DFT results

CHGNet 0.3.0 (machine-learned potential) run on ReMoN2O2 [Pc] finished: Hill shear modulus = 48.77 GPa, E_VRH = 135.5 GPa, Poisson's ratio (Voigt–Reuss–Hill average) = 0.390, polycrystalline longitudinal sound velocity = 5.516 km/s, polycrystalline shear wave velocity = 2.345 km/s, elastic Debye temperature θ_D = 358.4 K
r2SCAN run on Ge4C [#119] (remark: without LO-TO splitting) finished: ω_max(Γ) = 564 1/cm
MACE-MPA-0 (machine-learned potential) run on PbSi4 [#119] finished: formation energy from the elements = 0.24 eV per atom
LDA (VWN) run on CuMo [#129], at the lattice parameters of TiCu finished: computed band-gap energy = 0.00 eV
rVV10 run on CoPS3 [C2/m] finished: average nearest-neighbor distance at the 6-coordinate Co site = 2.382 Å
SevenNet-0 (machine-learned potential) run on Ni3Pd3PtFe [#115] (remark: without LO-TO splitting) finished: ω_max(Γ) = 211 1/cm
SevenNet-0 (machine-learned potential) run on AlLaSc2O6 [#146] finished: K_0 = 156 GPa
PBEsol run on CrBaSb2 [#139] (remark: not the ground state) finished: net magnetic moment μ = 0.99 μ_B/atom
PBEsol run on TiZrPb2O6 [#225] finished: atomic volume = 13.0 Å³ per atom
PBE+D3(BJ) run on Mo2Se3Te [#156], -2% (0001) biaxial strain finished: E_strain = 11.37 meV atom⁻¹, average in-plane normal stress (+ tensile, − compressive) = -4.408 GPa
mBJ run on Li4GeCO6 [#5], at 8 GPa finished: CBM effective mass = 2.06 m₀
PBE+D3(BJ) run on ZrSe2 [P-3m1], -4.5% uniaxial strain along [11-20] (remark: without LO-TO splitting) finished: ω_max(Γ) = 258 1/cm
MACE-MPA-0 (machine-learned potential) run on ScCuCr2S4 [P4/mmm] finished: formation energy from the elements = -0.53 eV per atom
SCAN run on ZnMnO2 [#26], -3% (001) biaxial strain finished: computed band-gap energy = 0.00 eV
SevenNet-0 (machine-learned potential) run on TaLuN2F2 [#115] finished: lowest zone-center optical phonon frequency (negative if imaginary) = -101.6 1/cm
LDA run on cubic NaTaO3 [Pm-3m], +3% biaxial strain in the (001) plane finished: volumetric mass density = 6.577 g/cm3, average distance from each atom to its closest neighbor = 2.148 Å, shortest Na–neighbor distance in the first coordination shell = 2.806 Å, d_max from Na to its first coordination shell = 2.859 Å, strain perpendicular to the (001) plane = -0.833 % [measured: unstrained NaTaO3 (perovskite type, Pnma): density = 7.119 g/cm³ (X-ray cell volume)]
PBEsol run on Ti2ZrHfS8 [#6] finished: volumetric mass density = 4.732 g/cm3, average distance from each atom to its closest neighbor = 2.465 Å, lattice constant a = 6.392 Å, b-axis length = 3.647 Å, c lattice constant = 9.850 Å, lattice angle β of the conventional cell = 108.1 deg
PET-OMat-S (machine-learned potential) run on Cu3Pt2 [#166] finished: C44 = 49.10 GPa, Poisson's ratio (Voigt–Reuss–Hill average) = 0.333, polycrystalline longitudinal sound velocity = 4.376 km/s, polycrystalline shear wave velocity = 2.192 km/s, elastic Debye temperature θ_D = 306.6 K
PBE run on CuMgSe2 [#156], +1.5% shear, axes [11-20] and [0001] finished: average distance from each atom to its closest neighbor = 2.461 Å, shortest Se–neighbor distance in the first coordination shell = 2.435 Å, d_max from Se to its first coordination shell = 2.623 Å
PBEsol run on Sn2CoPdAg4 [#6] finished: D(E) averaged from about 0.2 eV below to about 0.2 eV above E_F = 0.581 states/eV per atom, DOS spin polarization near E_F = -31.50 %, largest single-site spin moment (m_max) = 1.098 μB
PBEsol run on Ni6FeV [#225] finished: computed band-gap energy = 0.00 eV
PBE run on Zn6HfSrGe3 [#174], +0.8% (0001) biaxial strain finished: computed band-gap energy = 0.00 eV
LDA run on AlGaNP [#8] finished: atomic volume = 14.8 Å³ per atom
PBEsol run on VTiCa2O6 [#123] finished: DOS spin polarization near E_F = 38.76 %